{"formula": "Re2CoAl3", "sg": "P4/mmm", "xc": "HISS", "volume [Å³ per atom]": 13}
{"formula": "AgNiP", "sg": "P4/nmm", "xc": "OFR2", "calculated band gap [eV]": 0.0}
{"formula": "SrCu2Sn2", "sg": "C2/m", "case": "uniaxial strain ∥ [001]: +2%", "xc": "r²SCAN", "lowest optical phonon at the zone centre (negative if imaginary) [cm⁻¹]": 94.08}
{"formula": "AlB4N5", "sg": "I-4", "case": "at 2 GPa", "xc": "r²SCAN", "lowest optical phonon at the zone centre (negative if imaginary) [cm⁻¹]": 467.4, "mean lattice thermal conductivity at 300 K [W/(m K)]": 181.2, "lattice thermal conductivity across the c axis at 300 K [W/(m K)]": 181.6, "lattice thermal conductivity along the c axis at 300 K [W/(m K)]": 180.4, "mean lattice thermal conductivity at 300 K with a single isotope of each element [W/(m K)]": 197.2}